Computed values

Formula, System, Functional, Remark, Result
aqueous cleavage of the Si-N bond of Si(OSi(OH)3)(OH)2-NHSiH3 (a cluster model of nitride with silica on it) by H3PO4 with H3O⁺, "3 further explicit waters, etchant at 1 mol/L, its parts already together, associative path", r2SCAN-D4/SMD//B3LYP-D4, this method missed its lab check; the change with temperature is unreliable; ωB97M-V's Si-N barriers are far below those from measured etch rates, log10(k_Eyring/s⁻¹) per bond at 80 °C with 1 mol/L pre-associated etchant 7.9; log10(k_Eyring/s⁻¹) per bond at 160 °C with 1 mol/L pre-associated etchant 6.4
abstraction reaction (EtCp)Ir(CO)2 + CH3 -> Ir(cyclo[C(CH2CH2)CHCHCHCH])(CO)2 + CH4 (gas phase), -, ωB97X-D3(BJ), -, S(TS) − S(separated reactants) at 298 K and 1 bar on the doublet spin surface -145.1 J/(mol K); ΔZPVE from the separated reactants to the doublet TS -2.9 kJ mol⁻¹
Mo(110) with no preadsorbed species, "band of the rock of CH3 bonded to Si (mixed with the rock of CH3 bonded to Mo and Si; the higher in wavenumber of 2 such; one mode per cell) at the reacting site before the step F* + SiMe3* → SiMe3F (earlier: SiMe3F dissociates at its bond to F), 1.1 nm² cell", rev-vdW-DF2, not checked against measurements, per-cell infrared absorption intensity for light polarized normal to the surface 0.2 km/mol
transition state for diffusion of C into the N-terminated ε-TaN(10-11) surface, "1.2 C atoms/nm², between its most stable site on the surface and that up to 2.15 Å deep", rev-vdW-DF2, -, maximum host-atom displacement 1.33 Å; host deformation energy 3.55 eV